First-principles data

1. Sc4PdPt2Ag (No. 166): r2SCAN Ag 4d orbital occupancy per atom 9.7, occupied Ag 4d band centre relative to EF -5.67 eV
2. Zr3NiIr2Zn3 (No. 189): r2SCAN Zn 3d orbital occupancy per atom 9.9, occupied Zn 3d band centre relative to EF -7.24 eV
3. Au6ZnIn (No. 123): r2SCAN In 5p orbital occupancy per atom 2.5, occupied In 5p band centre relative to EF -4.30 eV
4. NaPb2LaI8 (P2/m): r2SCAN+rVV10 Pb 6s orbital occupancy per atom 2.0, centre of gravity of the occupied Pb 6s states with respect to the top of the valence band -6.84 eV, Pb 6p orbital occupancy per atom 1.6, La 5d orbital occupancy per atom 1.7, La 4f orbital occupancy per atom 0.2, centre of gravity of the occupied La 4f states with respect to the top of the valence band -0.97 eV
5. Li2VO2F (No. 12): r2SCAN+U V 3d orbital occupancy per atom 3.2, centre of gravity of the occupied V 3d states with respect to the top of the valence band -2.61 eV, O 2p orbital occupancy per atom 5.1, centre of gravity of the occupied O 2p states with respect to the top of the valence band -4.47 eV, F 2p orbital occupancy per atom 5.8, centre of gravity of the occupied F 2p states with respect to the top of the valence band -5.62 eV
6. La2PdRhO6 (No. 12): r2SCAN La 5d orbital occupancy per atom 1.1, centre of gravity of the occupied La 5d states with respect to the top of the valence band -3.33 eV, La 4f orbital occupancy per atom 0.2, centre of gravity of the occupied La 4f states with respect to the top of the valence band -2.44 eV, Pd 4d orbital occupancy per atom 8.5, centre of gravity of the occupied Pd 4d states with respect to the top of the valence band -2.46 eV
7. Pt2Ga (No. 194): r2SCAN Pt 5d orbital occupancy per atom 9.0, occupied Pt 5d band centre relative to EF -3.35 eV, Ga 4s orbital occupancy per atom 1.2, occupied Ga 4s band centre relative to EF -7.58 eV, Ga 4p orbital occupancy per atom 2.2, occupied Ga 4p band centre relative to EF -4.65 eV
8. Cs3Pb2F7 (No. 139): r2SCAN F 2p orbital occupancy per atom 5.7, centre of gravity of the occupied F 2p states with respect to the top of the valence band -3.62 eV
9. LaNiZr2N4 (No. 63): r2SCAN Zr 4d orbital occupancy per atom 2.2, occupied Zr 4d band centre relative to EF -3.72 eV, N 2p orbital occupancy per atom 4.1, occupied N 2p band centre relative to EF -3.67 eV
10. Rb3Ce2ScS6 (No. 12): r2SCAN+rVV10 S 3p orbital occupancy per atom 4.9, centre of gravity of the occupied S 3p states with respect to the top of the valence band -3.21 eV
11. C15 SrRh2: r2SCAN Rh 4d orbital occupancy per atom 8.5, occupied Rh 4d band centre relative to EF -1.99 eV
12. Mg16Al12Ge (No. 160): r2SCAN Al 3p orbital occupancy per atom 3.0, occupied Al 3p band centre relative to EF -3.32 eV, Ge 4s orbital occupancy per atom 1.7, occupied Ge 4s band centre relative to EF -7.73 eV, Ge 4p orbital occupancy per atom 3.0, occupied Ge 4p band centre relative to EF -3.36 eV